Calculated properties

We ran rSCAN on TiTa (space group Cmmm, no. 65) (+2.4% strain applied along the [100] axis) and found that its DOS near EF (about ±0.2 eV) is 1.726 states/eV per atom and its mean magnitude of the group velocity on the Fermi surface is 3.505 10⁵ m/s.

When a sheet of TiSnSe4 is calculated with PBEsol (remark: doubtful), the DOS near EF (about ±0.2 eV) is 0.208 states/eV per atom.

When Ag2O3 (space group Pn-3m, no. 224) is calculated with PBE, the DOS near EF (about ±0.2 eV) is 0.716 states/eV per atom.

When HVO2 (space group Cmcm) is calculated with r2SCAN, the DOS near EF (about ±0.2 eV) is 0.430 states/eV per atom, the electron spin polarization in an energy window around EF is 100 % and the maximum atom-resolved spin moment is 1.893 μB.

When ordered CdSe0.2Te0.8 (space group I4/mmm, no. 139) is calculated with LDA, the DOS near EF (about ±0.2 eV) is 0.438 states/eV per atom.

We ran PBEsol on rock-salt ZnS (space group Fm-3m) (remark: doubtful) and found that its DOS near EF (about ±0.2 eV) is 0.136 states/eV per atom.

When BiTaS2Se2 (space group P3m1) (at 1.5 GPa) is calculated with PBE+D3(BJ), the DOS near EF (about ±0.2 eV) is 0.693 states/eV per atom.

We ran GFN1-xTB (tight binding) on CSi7 (space group R3, no. 146) (+0.8% (0001) biaxial strain) and found that its DOS near EF (about ±0.2 eV) is 0.127 states/eV per atom, its strain energy is 1.056 meV atom⁻¹ and its mean in-plane stress σ∥ (positive = tensile) is 1.282 GPa.

We ran LDA on MgAuF3 (space group Pm-3m, no. 221) (at the lattice parameters of MgHgF3) and found that its DOS near EF (about ±0.2 eV) is 0.784 states/eV per atom.

We ran PBEsol on rutile OsO2 and found that its DOS near EF (about ±0.2 eV) is 0.483 states/eV per atom, its Drude ħω_p (rms average over x, y and z) is 3.411 eV, its unscreened plasma energy in the basal plane is 3.436 eV, its c-axis Drude plasma frequency is 3.362 eV, its direction-averaged resistivity scaling figure of merit (ρ0λ) is 15.38 10⁻¹⁶ Ω m² and its in-plane ρ0 × λ (⊥ c) is 15.19 10⁻¹⁶ Ω m².

We ran r2SCAN+rVV10 on SnReS2Se2 (space group P3m1, no. 156) and found that its DOS near EF (about ±0.2 eV) is 0.415 states/eV per atom.

We ran WC on a nanosheet of TiZrPTe2 and found that its DOS near EF (about ±0.2 eV) is 0.470 states/eV per atom.

When VTiSi2 (space group Pmmm, no. 47) (at the lattice parameters of HfTiSi2) is calculated with SCAN, the DOS near EF (about ±0.2 eV) is 0.795 states/eV per atom and the mean magnitude of the group velocity on the Fermi surface is 3.368 10⁵ m/s.

We ran PBEsol on ordered Pt2Ge0.5Si0.5 (space group P-6m2, no. 187) (at 6 GPa) and found that its DOS near EF (about ±0.2 eV) is 0.482 states/eV per atom.

When Ba2RuNbO6 (space group Pmmm, no. 47) is calculated with PBEsol (remark: doubtful), the DOS near EF (about ±0.2 eV) is 0.328 states/eV per atom, the electron spin polarization in an energy window around EF is -18.43 % and the maximum atom-resolved spin moment is 0.704 μB.

When TaNbCN (space group P4/mmm) (-2.4% biaxial strain in the (100) plane) is calculated with PBEsol, the DOS near EF (about ±0.2 eV) is 0.383 states/eV per atom, the mean magnitude of the group velocity on the Fermi surface is 8.873 10⁵ m/s, the strain energy is 25.92 meV atom⁻¹ and the mean in-plane stress σ∥ (positive = tensile) is -16.14 GPa.